| crystal | symmetry | system | method | remark | electric dipole moment of one repeat length of step (positive for work function change ΔΦ < 0) [D] |
|---|---|---|---|---|---|
| Pt | Fm-3m | step running along the [011] direction on the (100) facet, non-reconstructed (7 -1 1) vicinal slab, 1 ML step height, 9.7 Å terrace width | RPBE on rescaled PBEsol geometries | such dipoles came out smaller than the few measured ones | 0.047 |
| WSi2 | - | step running along the [1-11] direction on the (110) facet, unreconstructed single-height step, C11b lattice, vicinal (4 3 -1) slab with 13.7 Å terraces, edge termination ranked second in PBEsol energy at midway μ, least coordinated atom Si (5 neighbours), off-stoichiometric with 1 extra Si atom per period | LDA on rescaled PBEsol geometries | such dipoles came out smaller than the few measured ones | -0.434 |